Computed values

Calculations on the aqueous conversion of [Ce(O2)(H2O)6]²⁺ (distorted dodecahedral, singlet, ligand bound by 2 O) to [Ce(O2)(H2O)7]²⁺ (tricapped trigonal prismatic, singlet, ligand bound by 2 O) (balanced by liquid water; ligand, in any protonation state: peroxide) with LC-ωPBE-D3(BJ)/SMD//B3LYP-D4 with no outer waters (remark: not checked against measurements; a structure keeps a stray imaginary mode) yield a standard free energy change ΔG° at 25 °C of 11.2 kJ/mol.
Calculations on an In atom (in C2H6In; bonded to 2 C, and to 2 Si and 2 Ti of the surface) of reacted InMe3 (split into C2H6In (on Si and Ti) and CH3 (on Si)) on TiSi₂(001) (Strukturbericht C54, clean surface) (adsorption density 0.64 nm⁻²) with PBEsol ΔSCF on r²SCAN+rVV10 geometries (remark: its lab check passed, but had no case like this; the thin slab distorts; the surface is metastable, as it has a lower form; its calibration, in a metal, may not carry over; other products may be lower) yield an In 3d5/2 binding energy (referenced to the Fermi level, calibrated to one measured line) of 444.15 eV.